Simulation summary

r²SCAN predicts that orthorhombic CrMn2Si6 in C222 has a CBM effective mass of 2.00 mₑ.

r2SCAN+U+rVV10 gives rhombohedral nickel(IV) oxide in R-3m a CBM effective mass of 0.94 mₑ.

r2SCAN+rVV10 gives triclinic C12H13N3O in P-1 a CBM effective mass of 12.00 mₑ.

r2SCAN+rVV10 gives monoclinic SrTeO3·H2O in P21/c a CBM effective mass of 2.10 mₑ.

r²SCAN predicts that orthorhombic Lu2PuO6 in Immm has a CBM effective mass of 11.00 mₑ.

r²SCAN gives monoclinic K4Pd(PO4)2 in C2/m a CBM effective mass of 16.00 mₑ.

r2SCAN+U gives orthorhombic dilithium nickel tetrafluoride in Imma a CBM effective mass of 8.80 mₑ.

r2SCAN+rVV10 gives cubic Au3NbSe4 in P-43m a CBM effective mass of 0.24 mₑ.

r2SCAN+rVV10 gives triclinic C15H26O3S in P1 a CBM effective mass of 4.00 mₑ.

r²SCAN gives Gd4N2SeS2 in C2/m a CBM effective mass of 1.10 mₑ.

r2SCAN+rVV10 gives monoclinic C14H11CsO4 in C2/c a CBM effective mass of 6.20 mₑ.

r2SCAN+U+rVV10 gives Cs2NiGeBr6 in Fm-3m a CBM effective mass of 1.10 mₑ.

r2SCAN+rVV10 predicts that SrCa3Br8 in R-3m has a CBM effective mass of 0.84 mₑ.

r2SCAN+U+rVV10 predicts that RbMnRhCl6 in P312 has a CBM effective mass of 9.20 mₑ.

r²SCAN predicts that BiCuO3 in Pnma has a CBM effective mass of 2.10 mₑ.

r²SCAN gives orthorhombic FrCuScF6 in Imma a CBM effective mass of 18.00 mₑ.

r²SCAN predicts that Ba6Cu3N5 in P42mc has a CBM effective mass of 0.80 mₑ.

r2SCAN+U gives trigonal TlU(AsO4)2 in P-3m1 a CBM effective mass of 2.50 mₑ.

r2SCAN+U predicts that CuFe3(PO4)4 in Pm has a CBM effective mass of 3.90 mₑ.

r2SCAN+rVV10 gives C10H18O4Sn2 in P-1 a CBM effective mass of 37.00 mₑ.

r²SCAN predicts that monoclinic NaAlSe2 in C2/c has a CBM effective mass of 0.25 mₑ.

r2SCAN+rVV10 predicts that triclinic C6H6AgClN4O4 in P-1 has a CBM effective mass of 2.60 mₑ.

r²SCAN predicts that tetragonal bismuth titanate niobate in I4mm has a CBM effective mass of 0.47 mₑ.

r²SCAN gives orthorhombic La2AgGaS5 in Cmc21 a CBM effective mass of 0.64 mₑ.